TASK gives In on Hf's site near the interface of amorphous HfO2 on amorphous In3GaZn2O8 (2.1 Å into the amorphous HfO2 from interface 2, at a site bonded to 7 O) (remark: one site in one model; a metastable level in HSE06; the glass itself may hold the carrier; involves a charge at which the stack's own anions bond to each other; the same calculation in HSE06 missed its lab check) a transition level above valence band of amorphous In3GaZn2O8 (+1/0) of 0.53 eV. TASK gives an O vacancy with added N near the interface of amorphous Al2O3 on amorphous In3GaZn2O8 (6.7 Å into the amorphous In3GaZn2O8 from interface 2) (remark: one site in one model; a metastable level in HSE06; the glass itself may hold the carrier; the defect moves or rebonds away from this site; includes a wider rearrangement of the stack; an unsure charge correction; the same calculation in HSE06 missed its lab check) a transition level above valence band of amorphous In3GaZn2O8 (+4/+3) of 0.96 eV.